Simulation summary

With r2SCAN+U, we obtain for CrTi<sub>2</sub>F<sub>9</sub> (space group C2) a hole eff. mass (a direction) of 4.8 m_0 and a hole effective mass along b of 14 m_0.
Calculations on RbCm(SO<sub>4</sub>)<sub>2</sub> (space group P2/c) with DFT (r2SCAN) yield a hole effective mass along b of 13 m_0.
With DFT (r2SCAN), we obtain for KGaSiO4 (space group P31c) a m<sub>h</sub> (∥ ab) of 7.8 m_0 and an effective mass of holes in the c direction of 1.8 m_0.
With DFT (r2SCAN), we obtain for barium gallate (BaGa<sub>2</sub>O<sub>4</sub>) (space group Cc) a hole eff. mass (15° from c) of 4.0 m_0, a hole effective mass along b of 9.6 m_0 and a m<sub>h</sub>* (15° from a*) of 14 m_0.
Calculations on K<sub>2</sub>CaMgSb<sub>2</sub> (space group P-4m2) with r2SCAN+rVV10 yield a m<sub>h</sub> (∥ ab) of 1.4 m_0 and an effective mass of holes in the c direction of 27 m_0.
With DFT (r2SCAN), we obtain for ordered Mg<sub>0.5</sub>Hg<sub>0.5</sub>S (space group P3m1) a m<sub>h</sub> (∥ ab) of 2.2 m_0 and an effective mass of holes in the c direction of 1.5 m_0.
Calculations on RbGe<sub>3</sub>P<sub>3</sub> (space group Pmc2<sub>1</sub>) with r2SCAN+rVV10 yield an effective mass of holes in the c direction of 0.51 m_0, a hole eff. mass (a direction) of 1.5 m_0 and a hole effective mass along b of 3.2 m_0.
With r2SCAN+rVV10, we obtain for C<sub>7</sub>H<sub>3</sub>Li<sub>2</sub>NO<sub>4</sub> (space group C2/c) a hole effective mass along b of 16 m_0 and a hole eff. mass (5° from c) of 40 m_0.
Calculations on In<sub>2</sub>Se<sub>2</sub>S (space group I4<sub>1</sub>md) with r2SCAN+rVV10 yield a m<sub>h</sub> (∥ ab) of 0.59 m_0 and an effective mass of holes in the c direction of 4.1 m_0.
Calculations on Sr<sub>3</sub>Bi<sub>2</sub>Te<sub>2</sub>S<sub>4</sub> (space group R-3m) with r2SCAN+rVV10 yield a m<sub>h</sub> (∥ ab) of 1.1 m_0 and an effective mass of holes in the c direction of 7.0 m_0.
Calculations on YCrSeO<sub>6</sub> (space group P-31c) with r2SCAN+U yield a m<sub>h</sub> (∥ ab) of 4.2 m_0 and an effective mass of holes in the c direction of 8.1 m_0.
Calculations on UAs<sub>2</sub>O<sub>6</sub> (space group C2/m) with r2SCAN+rVV10 yield an effective mass of holes at an angle of 2° to [10−1] of 1.0 m_0, a hole effective mass along b of 1.3 m_0 and an effective mass of holes at 21° to the ab-plane normal of 3.5 m_0.
Calculations on Bi<sub>2</sub>InO<sub>4</sub>Br (space group P4/mmm) with DFT (r2SCAN) yield a m<sub>h</sub> (∥ ab) of 1.0 m_0 and an effective mass of holes in the c direction of 0.82 m_0.
With r2SCAN+rVV10, we obtain for K2PuS3 (space group C2/m) a hole effective mass along b of 1.8 m_0, a hole mass 9° off the a-axis of 6.8 m_0 and an effective mass of holes at 9° to the ab-plane normal of 13 m_0.
With r2SCAN+rVV10, we obtain for Rb<sub>2</sub>LuScS<sub>4</sub> (space group P-3m1) a m<sub>h</sub> (∥ ab) of 0.60 m_0.
Calculations on BaNiRuO<sub>6</sub> (space group C2) with r2SCAN+U yield a m<sub>h</sub>* (4° from a*) of 4.0 m_0, a hole eff. mass (4° from c) of 20 m_0 and a hole effective mass along b of 21 m_0.
Calculations on AgZn2GaS4 (space group I-42m) with DFT (r2SCAN) yield a m<sub>h</sub> (∥ ab) of 1.1 m_0 and an effective mass of holes in the c direction of 1.1 m_0.
Calculations on C<sub>30</sub>H<sub>24</sub>CdN<sub>4</sub>O<sub>8</sub> (space group P-1) with r2SCAN+rVV10 yield a hole mass 2° off the a-axis of 25 m_0.
Calculations on C<sub>10</sub>H<sub>10</sub>N<sub>2</sub>NiS<sub>8</sub> (space group P2<sub>1</sub>/c) with r2SCAN+rVV10 yield a hole effective mass along b of 0.31 m_0 and an effective mass of holes in the c direction of 1.5 m_0.
Calculations on K4Cu3(HAsO4)2(AsO4)2 (space group P21/c) with DFT (r2SCAN) yield an effective mass of holes at an angle of 5° to [10−1] of 29 m_0, an effective mass of holes at an angle of 7° to [101] of 38 m_0 and a hole effective mass along b of 49 m_0.
Calculations on KBaLaBr<sub>6</sub> (space group P-31c) with r2SCAN+rVV10 yield a m<sub>h</sub> (∥ ab) of 9.6 m_0 and an effective mass of holes in the c direction of 1.9 m_0.
With DFT (r2SCAN), we obtain for scandium tellurite (Sc<sub>2</sub>(TeO<sub>3</sub>)<sub>3</sub>) (space group Pnma) a hole eff. mass (a direction) of 1.2 m_0, an effective mass of holes in the c direction of 28 m_0 and a hole effective mass along b of 32 m_0.
Calculations on LaCuCl<sub>4</sub> (space group I4<sub>1</sub>/amd) with r2SCAN+rVV10 yield a m<sub>h</sub> (∥ ab) of 4.0 m_0 and an effective mass of holes in the c direction of 10 m_0.
With r2SCAN+U, we obtain for Li<sub>2</sub>MnV(PO<sub>4</sub>)<sub>2</sub>F<sub>2</sub> (space group P-1) an effective mass of holes at an angle of 20° to [10−1] of 2.4 m_0 and an effective mass of holes at an angle of 14° to [1−11] of 5.7 m_0.